When a (010) slab of Rb2InGe4As7 (#31) is calculated with r2SCAN+rVV10 (remark: perhaps lowered by a distortion), the surface energy per unit area is 0.35 J m-2.